First-principles data

formula; space group; case; theory; remark; result
orthorhombic SrScSn2Si2; Amm2; biaxially strained by -1.5% in the (001) plane, cell otherwise fixed; PBEsol; -; "mean nearest-neighbour distance 2.848 angstrom; shortest Sn–neighbor distance in the first coordination shell 2.811 angstrom; maximum first-shell Sn–neighbour separation r_max 3.561 angstrom"
stannite Cu2ZnGeSe4; I-42m; biaxially strained by +3% in the (001) plane, cell otherwise fixed; PBEsol; -; "mean nearest-neighbour distance 2.436 angstrom; shortest Ge–neighbor distance in the first coordination shell 2.466 angstrom; maximum first-shell Ge–neighbour separation r_max 2.466 angstrom"
TiO2; P3221; +1.5% biaxial strain in the (0001) plane, other dimensions held; PBEsol; -; "mean nearest-neighbour distance 1.820 angstrom; shortest Ti–neighbor distance in the first coordination shell 1.820 angstrom; maximum first-shell Ti–neighbour separation r_max 1.820 angstrom"
Janus SnSSe; P3m1; biaxially strained by +2.4% in the (0001) plane, cell otherwise fixed; PBE+D3(BJ); -; "mean nearest-neighbour distance 2.672 angstrom; shortest Sn–neighbor distance in the first coordination shell 2.645 angstrom; maximum first-shell Sn–neighbour separation r_max 2.725 angstrom"
AlB2-type ZrB2; P6/mmm; +3.6% uniaxial strain along [11-20], other dimensions held; PBE; -; "mean nearest-neighbour distance 2.065 angstrom; shortest Zr–neighbor distance in the first coordination shell 2.551 angstrom; maximum first-shell Zr–neighbour separation r_max 2.583 angstrom"
ZrPtSe4; -; freestanding sheet; PBE; -; "mean nearest-neighbour distance 2.574 angstrom; distance between the outermost atomic planes 3.341 angstrom; unit-cell parameter a 6.497 angstrom; b lattice parameter 7.215 angstrom; average of the 6 shortest interatomic distances from the Zr site 2.692 angstrom"
Ge2SSe; -; sheet, on the lattice of Sn2SSe; PBEsol; -; "mean nearest-neighbour distance 2.422 angstrom; distance between the outermost atomic planes 2.439 angstrom; mean first-shell distance ⟨R⟩ for the Ge site 2.734 angstrom"
trigonal LiSbTe2; P-3m1; -3% strain along [0001], no Poisson relaxation; PBEsol; -; "mean nearest-neighbour distance 2.953 angstrom; shortest Sb–neighbor distance in the first coordination shell 3.059 angstrom; maximum first-shell Sb–neighbour separation r_max 3.059 angstrom"
CuSO3; P21/m; on the lattice of AgSO3; PBE+D3(BJ); -; "mean nearest-neighbour distance 1.635 angstrom; mean first-shell distance ⟨R⟩ for the Cu site 1.937 angstrom"
tetragonal In2AlPAs2; I-4m2; keeping the In2GaPAs2 lattice; PBE; -; "mean nearest-neighbour distance 2.549 angstrom; average of the 4 shortest interatomic distances from the Al site 2.510 angstrom"
monoclinic BiNbP2I2; P2/m; keeping the InNbP2I2 lattice; PBE+D3(BJ); -; "mean nearest-neighbour distance 2.618 angstrom; average of the 4 shortest interatomic distances from the Bi site 2.721 angstrom"
wurtzite GaP; P63mc; +2.4% shear, axes [11-20] and [0001]; PBE; -; "mean nearest-neighbour distance 2.374 angstrom; shortest P–neighbor distance in the first coordination shell 2.374 angstrom; maximum first-shell P–neighbour separation r_max 2.392 angstrom"
orthorhombic SrZrO3; Imma; keeping the SrRuO3 lattice; PBE; -; "mean nearest-neighbour distance 2.098 angstrom; average of the 6 shortest interatomic distances from the Zr site 2.034 angstrom"
NiAs-type MoN; P63/mmc; biaxially strained by +2.25% in the (0001) plane, cell otherwise fixed; PBEsol; -; "mean nearest-neighbour distance 2.187 angstrom; shortest N–neighbor distance in the first coordination shell 2.187 angstrom; maximum first-shell N–neighbour separation r_max 2.187 angstrom"
zeta phase FeZn13; -; biaxially strained by +2% in the (001) plane, cell otherwise fixed; PBE; -; "mean nearest-neighbour distance 2.601 angstrom; shortest Zn–neighbor distance in the first coordination shell 2.556 angstrom; maximum first-shell Zn–neighbour separation r_max 3.231 angstrom"
rhombohedral Li2VNbO6; R-3; keeping the Li2TaNbO6 lattice; PBEsol; doubtful: a control may not isolate what it is meant to, or may not be quite as described; "mean nearest-neighbour distance 1.947 angstrom; average of the 6 shortest interatomic distances from the V site 1.892 angstrom"
rhombohedral InGaNAs; R3m; biaxially strained by +2% in the (11-20) plane, cell otherwise fixed; LDA; -; "mean nearest-neighbour distance 2.245 angstrom; shortest As–neighbor distance in the first coordination shell 2.542 angstrom; maximum first-shell As–neighbour separation r_max 2.554 angstrom"
trigonal PbSiGe2; P3m1; +1.2% shear, axes [11-20] and [1-100]; PBEsol; -; "mean nearest-neighbour distance 2.490 angstrom; shortest Ge–neighbor distance in the first coordination shell 2.413 angstrom; maximum first-shell Ge–neighbour separation r_max 2.724 angstrom"
pyrochlore Dy2Hf2O7; -; +1.5% strain along [110], no Poisson relaxation; PBEsol; -; "mean nearest-neighbour distance 2.114 angstrom; shortest O–neighbor distance in the first coordination shell 2.056 angstrom; maximum first-shell O–neighbour separation r_max 2.271 angstrom"
cubic Cs2LuAgI6; Fm-3m; +1.5% shear, axes [110] and [001]; PBEsol; -; "mean nearest-neighbour distance 3.184 angstrom; shortest Lu–neighbor distance in the first coordination shell 2.940 angstrom; maximum first-shell Lu–neighbour separation r_max 2.940 angstrom"
Ba2Mn3As2O2; I4/mmm; on the lattice of Ba2Zn3As2O2; PBEsol; -; "mean nearest-neighbour distance 2.375 angstrom; average of the 4 shortest interatomic distances from the Mn site 2.304 angstrom"
rhombohedral ScB2N3; R-3c; keeping the AlB2N3 lattice; rev-vdW-DF2; -; "mean nearest-neighbour distance 1.501 angstrom; average of the 3 shortest interatomic distances from the Sc site 1.985 angstrom"
orthorhombic In3AlP2As2; Pmm2; biaxially strained by +3% in the (001) plane, cell otherwise fixed; PBE; -; "mean nearest-neighbour distance 2.598 angstrom; shortest In–neighbor distance in the first coordination shell 2.632 angstrom; maximum first-shell In–neighbour separation r_max 2.700 angstrom"
hexagonal GdCl3; -; +2% strain along [0001], no Poisson relaxation; PBEsol; -; "mean nearest-neighbour distance 2.814 angstrom; shortest Gd–neighbor distance in the first coordination shell 2.814 angstrom; maximum first-shell Gd–neighbour separation r_max 2.889 angstrom"